DFT results

In experiments on InS (Pnnm), the formation enthalpy is -138.1 kJ/mol, or -0.7157 eV/atom (298.15 K).
Q: What does AM05 give for InS (indium monosulfide) [Pnnm, no. 58] (remark: doubtful: it relaxed to a cell whose proportions differ from the given one's by over 8%)?
A: The enthalpy of formation is -0.53 eV per atom.

Q: What does MS2 give for InGaSb2 [P3m1] (remark: doubtful: it includes the strain energy of another functional's geometry)?
A: The enthalpy of formation is -0.07 eV per atom.